Calculated properties

Q: What does r²SCAN+rVV10 give for C14H20O3 (space group P-1)?
A: The density of states effective mass for electrons is 4.1 m0, the effective density of states at the conduction band edge at 300 K is 2.1e+20 per cm³, the energy separation to the next conduction band is 0.26 eV, the effective hole mass is 14 m0, the hole DOS mass m_dh is 9.3 m0 and the N_v at 300 K is 7.1e+20 per cm³.

Q: What does r²SCAN give for Ga2ZnSeS3 (space group P1)?
A: The density of states effective mass for electrons is 0.23 m0, the effective density of states at the conduction band edge at 300 K is 2.8e+18 per cm³, the energy separation to the next conduction band is 0.82 eV, the effective hole mass is 0.79 m0, the hole DOS mass m_dh is 1.5 m0 and the N_v at 300 K is 4.7e+19 per cm³.

Q: What does r²SCAN+U+rVV10 give for Cr(NH3)4(OH)Cl2·2H2O (space group P-1)?
A: The density of states effective mass for electrons is 5.7 m0, the effective density of states at the conduction band edge at 300 K is 3.4e+20 per cm³, the energy distance to the next-lowest conduction band with the same spin orientation is 0.00 eV, the energy distance to the bottom of the conduction band of opposite spin is 0.41 eV, the effective hole mass is 26 m0 and the hole DOS mass m_dh is 11 m0.

Q: What does r²SCAN+U give for MnMgSi4O10 (space group P4/ncc)?
A: The density of states effective mass for electrons is 0.64 m0, the effective density of states at the conduction band edge at 300 K is 1.3e+19 per cm³, the energy distance to the next-lowest conduction band with the same spin orientation is 0.40 eV, the hole DOS mass m_dh is 20 m0, the N_v at 300 K is 2.3e+21 per cm³ and the splitting between the top valence band and the next same-spin band is 0.00 eV.

Task: estimate the r²SCAN+rVV10 result for ScLi2NaBr6 (space group C2).
Answer: density of states effective mass for electrons 8.7 m0, effective density of states at the conduction band edge at 300 K 6.4e+20 per cm³, energy separation to the next conduction band 0.00 eV, effective hole mass 2.3 m0, hole DOS mass m_dh 4.6 m0 and N_v at 300 K 2.5e+20 per cm³

Q: What does r²SCAN give for CuKRb2F6 (space group I4/m)?
A: The density of states effective mass for electrons is 29 m0, the effective density of states at the conduction band edge at 300 K is 3.9e+21 per cm³, the energy distance to the next-lowest conduction band with the same spin orientation is 0.01 eV, the hole DOS mass m_dh is 36 m0, the N_v at 300 K is 5.5e+21 per cm³ and the splitting between the top valence band and the next same-spin band is 0.00 eV.

Q: What does r²SCAN+rVV10 give for CuTa2F12 (space group P-1)?
A: The density of states effective mass for electrons is 29 m0, the effective density of states at the conduction band edge at 300 K is 3.9e+21 per cm³, the energy distance to the next-lowest conduction band with the same spin orientation is 2.99 eV, the energy distance to the bottom of the conduction band of opposite spin is 3.00 eV, the hole DOS mass m_dh is 22 m0 and the N_v at 300 K is 2.5e+21 per cm³.

Q: What does r²SCAN+rVV10 give for LiK2GeBr5 (space group Cmc21)?
A: The density of states effective mass for electrons is 1.8 m0, the effective density of states at the conduction band edge at 300 K is 6.3e+19 per cm³, the energy separation to the next conduction band is 0.07 eV, the effective hole mass is 1.1 m0, the hole DOS mass m_dh is 1.6 m0 and the N_v at 300 K is 5.3e+19 per cm³.

Task: estimate the r²SCAN result for Dion–Jacobson layered perovskite Nb2LaCsO7.
Answer: density of states effective mass for electrons 1.4 m0, effective density of states at the conduction band edge at 300 K 4.2e+19 per cm³, energy separation to the next conduction band 0.04 eV, effective hole mass 3.1 m0, hole DOS mass m_dh 5.9 m0 and N_v at 300 K 3.6e+20 per cm³

Task: estimate the r²SCAN+U result for UPbLiCl6 (space group P-31c).
Answer: density of states effective mass for electrons 1.8 m0, effective density of states at the conduction band edge at 300 K 6.3e+19 per cm³, energy distance to the next-lowest conduction band with the same spin orientation 0.00 eV, energy distance to the bottom of the conduction band of opposite spin 0.20 eV, hole DOS mass m_dh 24 m0 and N_v at 300 K 2.9e+21 per cm³

Task: estimate the r²SCAN+rVV10 result for AuRb4I2Cl (space group P2/m).
Answer: density of states effective mass for electrons 2.0 m0, effective density of states at the conduction band edge at 300 K 7.3e+19 per cm³, energy separation to the next conduction band 0.66 eV, effective hole mass 4.4 m0, hole DOS mass m_dh 5.6 m0 and N_v at 300 K 3.3e+20 per cm³

Task: estimate the r²SCAN+rVV10 result for SnAg2SeS2 (space group Cmc21).
Answer: density of states effective mass for electrons 0.099 m0, effective density of states at the conduction band edge at 300 K 7.9e+17 per cm³, energy separation to the next conduction band 1.06 eV, effective hole mass 1.1 m0, hole DOS mass m_dh 1.9 m0 and N_v at 300 K 6.8e+19 per cm³

Task: estimate the r²SCAN+rVV10 result for ZrCe3K3S8 (space group R-3m).
Answer: density of states effective mass for electrons 0.71 m0, effective density of states at the conduction band edge at 300 K 1.5e+19 per cm³, energy distance to the next-lowest conduction band with the same spin orientation 0.24 eV, energy distance to the bottom of the conduction band of opposite spin 0.03 eV, hole DOS mass m_dh 17 m0 and N_v at 300 K 1.8e+21 per cm³

Task: estimate the r²SCAN result for Aurivillius NbBi2O5F (space group Pca21).
Answer: density of states effective mass for electrons 1.5 m0, effective density of states at the conduction band edge at 300 K 4.8e+19 per cm³, energy separation to the next conduction band 0.00 eV, effective hole mass 2.8 m0, hole DOS mass m_dh 3.4 m0 and N_v at 300 K 1.6e+20 per cm³

Task: estimate the r²SCAN+U result for V4Al2O9 (space group C2/c).
Answer: density of states effective mass for electrons 7.7 m0, effective density of states at the conduction band edge at 300 K 5.3e+20 per cm³, energy distance to the next-lowest conduction band with the same spin orientation 0.00 eV, effective hole mass 11 m0, hole DOS mass m_dh 9.7 m0 and N_v at 300 K 7.6e+20 per cm³

Task: estimate the r²SCAN+rVV10 result for BNH2Br2 (space group Cmc21).
Answer: density of states effective mass for electrons 0.89 m0, effective density of states at the conduction band edge at 300 K 2.1e+19 per cm³, energy separation to the next conduction band 0.70 eV, effective hole mass 1.5 m0, hole DOS mass m_dh 1.5 m0 and N_v at 300 K 4.8e+19 per cm³

Task: estimate the r²SCAN+rVV10 result for CeSe4Cl6 (space group P-1).
Answer: density of states effective mass for electrons 24 m0, effective density of states at the conduction band edge at 300 K 2.9e+21 per cm³, energy separation to the next conduction band 0.03 eV, effective hole mass 3.3 m0, hole DOS mass m_dh 4.4 m0 and N_v at 300 K 2.3e+20 per cm³

Q: What does r²SCAN+U give for MnPb4Sb3O13 (space group Cm)?
A: The density of states effective mass for electrons is 0.31 m0, the effective density of states at the conduction band edge at 300 K is 4.4e+18 per cm³, the energy distance to the next-lowest conduction band with the same spin orientation is 0.32 eV, the effective hole mass is 4.9 m0, the hole DOS mass m_dh is 4.9 m0 and the N_v at 300 K is 2.7e+20 per cm³.

Task: estimate the r²SCAN+rVV10 result for NaCd2InTe4 (space group I-42m).
Answer: density of states effective mass for electrons 0.14 m0, effective density of states at the conduction band edge at 300 K 1.4e+18 per cm³, energy separation to the next conduction band 1.38 eV, effective hole mass 0.67 m0, hole DOS mass m_dh 0.72 m0 and N_v at 300 K 1.5e+19 per cm³

Task: estimate the r²SCAN result for ZnBaF4 (space group Pnma).
Answer: density of states effective mass for electrons 0.53 m0, effective density of states at the conduction band edge at 300 K 9.7e+18 per cm³, energy separation to the next conduction band 0.47 eV, effective hole mass 5.6 m0, hole DOS mass m_dh 8.2 m0 and N_v at 300 K 5.9e+20 per cm³

Task: estimate the r²SCAN result for Na2BiScS4 (space group P2/m).
Answer: density of states effective mass for electrons 1.8 m0, effective density of states at the conduction band edge at 300 K 6.2e+19 per cm³, energy separation to the next conduction band 0.28 eV, effective hole mass 0.91 m0, hole DOS mass m_dh 1.8 m0 and N_v at 300 K 6.1e+19 per cm³

Q: What does r²SCAN+rVV10 give for AlInS2 (space group C2/m)?
A: The density of states effective mass for electrons is 0.68 m0, the effective density of states at the conduction band edge at 300 K is 1.4e+19 per cm³, the energy separation to the next conduction band is 0.44 eV, the effective hole mass is 0.99 m0, the hole DOS mass m_dh is 2.0 m0 and the N_v at 300 K is 7e+19 per cm³.

Task: estimate the r²SCAN+rVV10 result for ZrPu2Rb2S6 (space group C2/m).
Answer: density of states effective mass for electrons 17 m0, effective density of states at the conduction band edge at 300 K 1.7e+21 per cm³, energy distance to the next-lowest conduction band with the same spin orientation 0.00 eV, hole DOS mass m_dh 23 m0, N_v at 300 K 2.7e+21 per cm³ and splitting between the top valence band and the next same-spin band 0.05 eV

Q: What does r²SCAN+rVV10 give for Nb3IBr7 (space group P3m1)?
A: The density of states effective mass for electrons is 7.0 m0, the effective density of states at the conduction band edge at 300 K is 4.7e+20 per cm³, the energy distance to the next-lowest conduction band with the same spin orientation is 0.11 eV, the effective hole mass is 8.3 m0, the hole DOS mass m_dh is 8.2 m0 and the N_v at 300 K is 5.8e+20 per cm³.